Simulation summary

Formula	Case	Theory	Remark	Average bond length in cation layer 1 from the surface with the higher vacuum level [Å]	Average bond length in cation layer 2 from the surface with the higher vacuum level [Å]	Average bond length in cation layer 3 from the surface with the higher vacuum level [Å]	Average bond length in cation layer 4 from the surface with the higher vacuum level [Å]	Average bond length in cation layer 5 from the surface with the higher vacuum level [Å]	Average bond length in cation layer 6 from the surface with the higher vacuum level [Å]
a free-standing (110) film of 8 cation layers cut from tetragonal (P42/nmc) HfO2	indexed on a 3.6 × 3.6 × 5.2 Å cell, with 2 × (O replaced by 2 F) on each face per 26 Å² cell	r²SCAN+rVV10	not checked against measurements; it may have no barrier to the lower form; only metastable	2.087	2.129	2.121	2.123	2.143	2.144